Fe₂Co₃Si (Cmmm) / r2SCAN+DMFT at 600 K with a fixed double counting / change in resistivity ρ on lowering the assumed scattering rate from Γ to Γ/10: 12 % / paramagnetic-state power factor at 600 K from dynamical mean-field theory: 2.2 μW/(cm K²) / electronic thermal conductivity κ_e in the paramagnetic state at 600 K from DMFT: 10.4 W/(m·K)
BaCu₂Ge (Pmmn) / PBEsol / electrical resistivity of a square nanowire 8 nm wide at room temperature: 41.0 micro-ohm cm